Formula & Space group & System & Theory & Highest spin moment of any atom [Bohr magnetons] \\
\hline
ordered MnSe0.5Te0.5 & R3m & spins alternating (10-10) planes & DFT-LDA & 4.096 \\